r²SCAN predicts that ZrV2C (No. 63) has a mean atomic volume of 12.9 Å^3/atom. rigid-ion Morse (force field) predicts that Cu2FeAlO4 (No. 162) has a highest Γ-point phonon frequency of the simulation cell of 954.5 cm^-1 and an energy relative to the P-3m1 ordering of -13.08 meV/atom. r²SCAN predicts that CuO (No. 64) (+1% [100] uniaxial strain) has a computed Eg of 0.00 eV. GGA-PBEsol predicts that YSc2Al2N5 (No. 12) (under biaxial strain of -1% in the (001) plane) (remark: doubtful) has an electron band mass of 0.35 m0. GGA-PBEsol predicts that Be2HgZnTeSe3 (Cm) has a mean atomic volume of 22.4 Å^3/atom. PET-OMAD-S (machine-learned potential) gives Sn2Mg2SeTe3 (No. 166) a formation energy from the elements of -0.62 eV per atom. PET-OMat-S (machine-learned potential) gives LaTiNi2Ge2 (No. 164) (under biaxial strain of +1% in the (0001) plane) a mean atomic volume of 17.8 Å^3/atom. GGA-PBEsol gives RuGe (C2/m) (-2% uniaxial strain along [001]) a lattice constant a of 11.71 angstrom, a unit-cell parameter b of 3.882 angstrom, a c-axis length of 5.436 angstrom, a density of 9.599 g/cm³, an average nearest-neighbour interatomic distance of 2.510 angstrom and a minimum first-shell coordination distance d_min of Ru of 2.484 angstrom. GGA-PBEsol gives CoPtNi3Al5 (No. 107) an electronic DOS in a window of about ±0.4 eV centered on the Fermi energy of 0.505 states/eV per atom and a configurational energy relative to the ordered P4mm structure containing 18% unlike pairs of 5.803 meV/atom. r²SCAN predicts that BaHfP2 (R-3m) has a formation energy from the elements of -1.32 eV per atom. As measured, Ni2Ge (Pnma) has a formation enthalpy of -26.3 kcal/mol, or -0.38 eV/atom (298 K). GGA-PBEsol gives Co2Si-type Ni2Ge a formation energy from the elements of -0.37 eV per atom. r²SCAN predicts that Cr3Sn (No. 223) has a formation energy from the elements of 0.49 eV per atom. r²SCAN gives D022 VAl3 (No. 139) ((110) plane strained biaxially by +2%, remaining dimensions unchanged) an average nearest-neighbour interatomic distance of 2.646 angstrom, a minimum first-shell coordination distance d_min of Al of 2.646 angstrom and a maximum first-shell bond length around aluminum of 2.825 angstrom. r²SCAN+rVV10 predicts that Ba2Sr4N3H3 (No. 12) (under biaxial strain of +1.5% in the (010) plane) has an electron band mass of 0.59 m0. MS-PBEl predicts that CdHg3S2Te2 (R3m) has a mean atomic volume of 30.9 Å^3/atom. HSE predicts that Zr3V3Ir2 (No. 25) has a mean atomic volume of 16.5 Å^3/atom. r²SCAN predicts that TaTiPtAl3 (No. 164) (P-3m1 atomic arrangement with 25% mixed pairs) has a density of 9.049 g/cm³ and an average nearest-neighbour interatomic distance of 2.634 angstrom. r²SCAN gives Rh8Au (No. 139) (under biaxial strain of -1% in the (001) plane) an electronic DOS in a window of about ±0.2 eV centered on the Fermi energy of 1.522 states/eV per atom and a mean in-plane stress σ∥ (positive = tensile) of -4.144 GPa. r²SCAN gives Ba3Ni2O5 (No. 65) (constrained to the Sr3Ni2O5 lattice) an electronic DOS in a window of about ±0.2 eV centered on the Fermi energy of 0.409 states/eV per atom and a maximum atom-resolved spin moment of 0.001 μB. Experiment gives FeO (NaCl type, Fm-3m) a bulk modulus of 153 GPa. GGA-PBEsol predicts that FeO (I4/mmm) (remark: not the ground state) has an incompressibility of 176 GPa. WC gives NiPt3 (No. 123) (remark: not the ground state; doubtful) an E_MCA (positive: easy axis, negative: easy plane) of 0.084 meV/atom and a magnetocrystalline anisotropy energy density (positive for an easy axis) of 0.959 MJ/m³. AM05 predicts that Ag3CuRu2 (No. 38) (remark: doubtful: it includes the strain energy of another functional's geometry) has a formation energy from the elements of 0.61 eV per atom. r²SCAN+rVV10 gives Ta8Co (No. 139) a mean atomic volume of 16.9 Å^3/atom. GGA-PBEsol predicts that Ga3NAs2 (No. 44) has an electronic DOS in a window of about ±0.2 eV centered on the Fermi energy of 0.039 states/eV per atom.